First-principles data

Calculations on a surface W atom (bonded to 10 W, and to C and Al of the adsorbate; 0.1 Å above the adsorbate-free surface's top heavy atom) beside the adsorbed product of the step AlHMe2 → AlMe2* + H* on clean W(110) (θ = 0.88 nm⁻²) with r2SCAN+rVV10 (remark: the product may have lower forms) yield a shortest W–W bond length of 2.71 angstrom, a d_max(W–W) of 3.24 angstrom, a tungsten–carbon bond distance to the adsorbate of 2.50 angstrom and a tungsten–aluminum bond distance to the adsorbate of 2.67 angstrom. With optB88-vdW//rev-vdW-DF2, we obtain for the reaction Ru(EtCp)(dmpd)* → Ru(dmpd)* + (EtCp)* on Ru(10-15) precovered with 5.9 NH per nm² (1.69 nm² cell, dmpd: 2,4-dimethylpentadienyl) (remark: the same calculation in rev-vdW-DF2 missed its lab check on clean surfaces' barriers; the layer rearranges into a higher form than its reference, and a lower one may exist; the barrier may be far too high, as the path may not begin at the reactant's lowest pose; the saddle has no imaginary mode on a rigid slab; the search may have missed a lower arrangement of the layer) an E_TS − E_IS, with the adsorbed reactant as initial state of 0.46 eV. With r2SCAN+rVV10, we obtain for the removal of one surface atom as ZrF4(g) on bare m-ZrO2(001) + 5.6 HF(ads)/nm² in a rearranged geometry (lateral cell area of 1.07 nm²) (remark: not checked against measurements; a rebuilt layer, which a real surface needn't reach; an upper bound) an E_rem, lowest value among the sites found, any ligands sourced from the surface of 5.07 eV. With rev-vdW-DF2//r2SCAN+rVV10, we obtain for the reaction N-H* + AlH3(NMe3) → N-AlH2(NMe3)* + H2 (first ligand exchange) on AlN(10-10) with NH2 and H coadsorbed on all surface Al and N sites, respectively (one per site) (periodic cell with a 0.93 nm² cross section) (remark: not checked against measurements; other bonds change too) a reaction energy after byproduct desorption, relative to the separated reactants of -1.69 eV, an energy of reaction with all products still adsorbed, relative to the isolated reactants of -1.75 eV and an energy required to desorb the gaseous product of 0.06 eV. With PBEsol on r2SCAN geometries, we obtain for Os diffusion by exchange with a vacancy in ZrC (zirconium monocarbide) (No. 225) (replacing zirconium, with a zirconium-site vacancy as its partner) (remark: not checked against measurements) an impurity–vacancy binding energy (positive if attractive) of 2.56 eV. Calculations on Sr4Ti3O10 in the Ruddlesden-Popper structure with potassium on strontium sites and tantalum on titanium sites (2 K and 2 Ta in 2 formula units) (lowest-energy ordering found, relaxed to zero stress, SG C2, in-plane axes of the ideal Ruddlesden-Popper cell labeled a ≤ b) with PBEsol on r2SCAN+rVV10 geometries (remark: not checked against measurements; the Ruddlesden-Popper cell can't hold tilts that may lower it) yield an average Born effective charge of Ti along the a axis of 6.76 e, a mean Born effective charge Z*_bb of Ti of 6.76 e, an avg. Ti Born effective charge (BEC, cc component) of 5.37 e, an average Born effective charge of Ta along the a axis of 7.79 e, a mean Born effective charge Z*_bb of Ta of 7.80 e and an avg. Ta Born effective charge (BEC, cc component) of 6.30 e. With transition-state theory on HSE06-D3(BJ)//r2SCAN+rVV10, we obtain for the etch step (*Si)2(*SiBr)SiBr + H2O(g) → (*Si)2SiBr(OH) + *SiHBr (H2O breaking the Si-Si dimer bond) on Si(100)-2×1 with the dangling bond of every dimer atom saturated by one Br (periodic slab with a lateral area of 1.18 nm²) (remark: r2SCAN+rVV10 missed its lab check on barriers) a log10 of the elementary-step rate constant in s⁻¹ from the adsorbed state at T = 25 °C of -17.8 and a log10 of the elementary-step rate constant in s⁻¹ from the adsorbed state at T = 250 °C of -5.2. Calculations on the band of the torsion of OH bonded to B (one mode per cell) at the reacting site before the step B-O-H* + HfCl4 → B-O-HfCl3* + HCl (earlier: BCl3 binds at O-H and loses Cl as HCl, then H2O replaces the grafted group's Cl with OH, releasing HCl (twice)) on (101) surface of α-cristobalite SiO2 with 4.9 Q³ silanols/nm² (lateral cell size 1.6 nm²) with r2SCAN+rVV10 yield a fraction of the band's vibrational character from the assigned motion of 77 %. With r2SCAN+rVV10, we obtain for bilayer MoSSe along the AbA BcB → AbA CaC sliding path (bottom layer Se-Mo-S, top layer S-Mo-Se, read upward) (compressed along the stacking direction at 4 GPa, stacking written bottom first, anions in caps) (remark: not checked against measurements) a lattice constant (fixed at the monolayer value) of 3.236 angstrom, a magnitude of the vacuum-level difference across a freestanding MoSSe layer on this lattice of 0.741 V, a change in the electrostatic potential step (top vacuum minus bottom vacuum) of 237.2 mV, a switchable 2D polarisation (half the magnitude of the change in vertical dipole per unit area) of 1.050 pC/m, a sliding energy barrier of 38.12 meV per unit cell and a sliding energy barrier per unit area of 4.204 meV/Å^2. Calculations on the gas-phase addition pathway from CrO2Cl2 + BCl3 to CrO(BCl2O)Cl3 with PBE0-D3(BJ)//ωB97X-D3(BJ) (remark: not checked against measurements; part of the path wasn't followed, so the barrier may be higher) yield an enthalpy change at 298 K from the separated reactants to the singlet activated complex of step 2 of 2 of 46.4 kJ mol⁻¹. With ωB97M-V/SMD//B3LYP-D4 with no outer waters, we obtain for the aqueous equilibrium [TaO(OH)4(H2O)]⁻ + C6H5NO2 ⇌ [TaO(C6H4NO2)(OH)3]⁻ + 2 H2O (ligand, in any protonation state: picolinate) (remark: not checked against measurements, and ωB97M-V/SMD's mean absolute error on binding constants is 9.3 log units) a log K_eq at 25 °C of 8.8 and a standard Gibbs free energy of reaction at 25 °C of -50.1 kJ mol⁻¹. With optB86b-vdW on r2SCAN geometries, we obtain for Hf diffusion by exchange with a vacancy in VN (vanadium mononitride) (No. 187) (occupying the V lattice site, associated with a missing V atom) (remark: not checked against measurements; a structure wasn't relaxed in its final electronic state) an impurity–vacancy binding energy (positive if attractive) of 0.83 eV. With r2SCAN+rVV10, we obtain for an N atom (in C2H6N; bonded to 2 C, and to 2 Cu of the surface) of the adsorbed product of the step SiMe3(NMe2) → SiMe3* + NMe2* on clean Cu(110) (θ = 0.93 nm⁻²) (remark: the product may have lower forms) a r(N-C) of 1.46 angstrom, a shortest N–Cu bond length to the surface of 1.97 angstrom, a longest N–Cu(surf) bond length of 1.98 angstrom and a height h above the top non-H atom of the adsorbate-free slab of 1.6 angstrom. With HSE06-D3(BJ)//r2SCAN+rVV10, we obtain for the ligand transfer F* + Hacac → acac* + HF, which hands acac to the added Ga atom (originally bonded to 6 F) on GaF3(01-12) with one added GaF3 unit (lateral cell area of 2.01 nm²) (remark: not checked against measurements; the product has a lower form) a reaction energy ΔE = E(separated products) − E(separated reactants) of -0.63 eV and an energy change on desorption of the gaseous product of 0.24 eV. With RPBE//r2SCAN+rVV10, we obtain for the reaction Zr* + 4 F* + 3 Hdmae(g) → Zr vacancy + ZrF(dmae)3(g) + 3 HF(g) (dmae = 2-dimethylaminoethoxide) at a top Zr atom (originally bonded to 6 F) on (100) surface of β-ZrF4 (lateral cell area of 1.54 nm²) (remark: r2SCAN+rVV10 missed its lab check on which materials etch) an overall reaction energy per removed atom of 2.45 eV. With HSE06 on r2SCAN geometries, we obtain for an In atom (bonded to 6 O; 2.83 Å from the defect) at an O vacancy holding two H (charge +2; as one H on metal and a hydroxyl; the missing O was bonded to 4 In; nearest metals In at 2.1 Å, In at 2.3 Å, In at 2.3 Å, In at 2.7 Å and Zn at 3.7 Å) in amorphous In-Zn-O with In:Zn = 2:1 (remark: such values missed their lab check, which had only other elements; a learned potential made the glass) a ¹¹⁵In NQCC (C_Q) of -219 MHz.